Calculated properties

When UZr3S4Se4 (space group #6) is calculated with MACE-MPA-0 (machine-learned potential), the mean atomic volume is 19.7 A^3/atom.
When InZn3Ca2 (space group #8) is calculated with MACE-MPA-0 (machine-learned potential), the mean atomic volume is 22.9 A^3/atom.